Crystal	Functional	Remark	Base-10 logarithm of the desorption rate constant in s⁻¹ at 200 °C	Base-10 logarithm of the desorption rate constant in s⁻¹ at 300 °C	Base-10 logarithm of the desorption rate constant in s⁻¹ at 400 °C
adsorbed HF on Mo(111)	detailed balance with unit sticking on optB88-vdW//rev-vdW-DF2	the same calculation in rev-vdW-DF2 missed its lab check on binding energies	9.0	9.9	10.6